Calculated properties

Within GFN1-xTB (tight binding), ordered Ga0.8Al0.2P0.6As0.4 [R3m, #160] (+3% biaxial strain in the (10-10) plane) is found to have an average volume per atom of 23.6 Å³ per atom.
BiHf2Zn2Sb [Imma, #74] was studied in PET-OMAD-S (machine-learned potential), where its aggregate shear-wave velocity V_S equals 1.897 km/s and its Debye temperature derived from elastic moduli equals 227.8 K.
Within AM05, BaAgAl2 [R-3m] is found to have an average volume per atom of 26.1 Å³ per atom.
Co2RhTi [I4/mmm, #139] (at 4.5 GPa) was studied in r2SCAN, where its average volume per atom equals 11.9 Å³ per atom.